Task: estimate the r2SCAN result for LiAsTeO6 [P-31c, #163].
Answer: shear modulus 42 GPa and Young's modulus 108 GPa

Q: What does a photodiode's simulation (drift-diffusion, with HSE06's gap and AMSET on r²SCAN's bands) give for SrHBr [P4/nmm]?
A: The bandwidth-efficiency product is 0.00 GHz and the quantum efficiency at 355 nm is 0.00 %.

Task: estimate the r2SCAN result for a (100)-oriented HgAg2GeS4 surface [Pna2_1, #33].
Answer: ionization potential 5.90 eV

Task: estimate the r2SCAN result for Zr8C5 [R-3m, #166].
Answer: product of λ and the phonons' mean square energy in r2SCAN, with any correction for spin-orbit coupling 351 meV² and logarithmic mean energy of the phonons that couple 30.1 meV

Q: What does HSE06 give for GaAg2BS4 [I-4, #82]?
A: The calculated least direct gap is 2.95 eV.

Task: estimate the r2SCAN result for Zn2Cu10Ca [Fmmm, #69].
Answer: energy of formation -0.06 eV per atom

Task: estimate the PBEsol result for Cr2Nb4Si5 [Ibam, #72].
Answer: net moment 0.00 μB per atom

Task: estimate the r2SCAN result for a (31-1)-oriented Re2Ho2C3 surface [C2/m, #12].
Answer: work function 3.55 eV

Task: estimate the r2SCAN result for In5AgS8 [F-43m, #216].
Answer: volume 23.0 Å³ per atom

Q: What does HSE06 give for MnB2O4 [P2_1/c, #14] (temperature: 300)?
A: The share of the heat-carrying phonons' scattering that is by four-phonon collisions at 300 K by the Boltzmann equation in HSE06 is 13.0 % and the free path beyond which half of the heat is carried at 300 K by the Boltzmann equation in HSE06 is 4.0 nm.

Task: estimate the r2SCAN result for Al2WV3C2 [P3m1, #156].
Answer: plasma energy in r2SCAN 4.05 eV, resistivity at 300 K of a square wire 8 nm wide in r2SCAN 23.0 μΩ cm, phonon-limited resistivity at 77 K by Ziman's formula in r2SCAN 1.65 μΩ cm, Drude lifetime of the electrons at 300 K in r2SCAN 14.8 fs, rise of the phonon-limited resistivity with temperature at 300 K 0.442 % per K and ratio of the highest to the lowest resistivity by direction in r2SCAN 5.27

Q: What does HSE06, intrinsic part, bands filled at 300 K give for Bi4InSe7 [P-3m1]?
A: The spin Hall conductivity in HSE06 is 26 ħ/e S/cm and the spin Hall conductivity in HSE06 with the spin along its own flow is 36 ħ/e S/cm.

Q: What does HSE06 with spin-orbit coupling give for BiInS2 [R-3m]?
A: The calculated band gap is 0.27 eV.

Task: estimate the r²SCAN+rVV10 result for B2 PdSc.
Answer: density 7.11 g/cm³, energy above competing phases -69 meV/atom, cohesive energy 5.23 eV/atom and states at Fermi level 0.59 per eV per atom

Task: estimate the r2SCAN result for GaAuV6 [Pm-3, #200].
Answer: largest atomic moment 1.09 μB, magnetisation 0.00 T, size of the spin polarisation at Fermi level 0.00 % and lead of parallel spins over the best other order -22 meV per magnetic atom

Q: What does AMSET without the carriers' screening of phonons (r²SCAN's bands fitted to HSE06's, with spin-orbit coupling) give for chalcopyrite GaAgS2 [I-42d, #122]?
A: The share of polar phonons in the pure crystal's scattering of holes at 600 K is 90 %, the ratio of the best axis's peak power factor with holes at 600 K by AMSET to the worst axis's at that doping is 1.6, the peak power factor with holes at 600 K by AMSET along the best axis is 11.8 μW/(cm K²), the conductivity with 10¹⁹ holes per cm³ at 600 K by AMSET is 7 S/cm and the mobility with 10¹⁹ holes per cm³ at 600 K by AMSET is 5 cm²/(V s).

Task: estimate the r2SCAN result for ScTaB4 [Immm].
Answer: volume 9.4 Å³ per atom

Task: estimate the r2SCAN result for Zr2MoPd [Fm-3m].
Answer: net moment 0.00 μB per atom

Task: estimate the r2SCAN result for Rh3Y7 [P6_3mc, #186].
Answer: volume 26.0 Å³ per atom

Q: What does r²SCAN+rVV10 give for SrDy2O4 [Pnma]?
A: The volume is 14.4 Å³ per atom.

Q: What does HSEsol, of the electrons alone, at long wavelengths give for NbSnO4 [Cm, #8]?
A: The birefringence is 0.036 and the refractive index is 2.304.

Task: estimate the r2SCAN result for Ca2TmTaO6 [Imm2].
Answer: density 6.19 g/cm³ and energy above competing phases 152 meV/atom

Task: estimate the HSE06 result for alpha-PbO2-type MgF2.
Answer: calculated band gap 9.66 eV
In the lab, MgF2 (P42/mnm) shows a band gap of 12.2 eV.

Task: estimate the Boltzmann equation in r²SCAN+rVV10 result for ordered AgIn0.5Al0.5Se2 [I-4, #82].
Answer: share of the lattice thermal conductivity that is tunnelling between modes in r2SCAN with dispersion forces at 300 K 23.78 %, ratio of the best direction's lattice thermal conductivity to the worst's at 300 K by the Boltzmann equation in r2SCAN 1.23, lattice thermal conductivity in its worst direction at 300 K by the Boltzmann equation in r2SCAN 0.44 W/(m K), mean width of the phonons, as a share of their frequency, in r2SCAN with dispersion forces at 300 K 6.0 % and mean lattice thermal conductivity at 300 K by the Boltzmann equation in r2SCAN 0.50 W/(m K)